Calculated properties

Task: estimate the r2SCAN0 result for LaYSn$_2$Sb$_2$O$_{12}$ (No. 157).
Answer: calculated electronic band gap 4.63 eV